Compound  Space group  Theory  Largest local moment [μ_B]  Magnetization [T]  Magnitude of the spin polarization at the Fermi level [%]  Energetic preference for ferromagnetism over the lowest-lying alternative ordering [meV per magnetic atom]
LiMnSe2  Fd-3m  DFT-r2SCAN  4.01  0.62  100  33
NaCa3Ni2Co2N4  Cmm2  DFT-PBEsol  0.96  0.00  0.00  -46